DFT results

[r²SCAN on r²SCAN+rVV10 geometries] F/AlN(0001) at θ = 0.75 F per surface Al, N atom (bonded to 2 C and Hf; one of 2 alike) of intact adsorbed Hf(NMe2)4, adsorbed at a surface density of 1.00 × 10¹⁴ per cm² (remark: the slab has an unscreened polarization field; partly dissociated, with a bond stretched by over 18%; a bond of the surface opens): Bader atomic charge q(N) in the electronic ground state = -1.29 e, Bader charge on core-ionised N, counting the hole's positive charge = -1.20 e, increase in the adsorbate's Bader electron population with the core hole (an overestimate of the charge transfer) = 0.14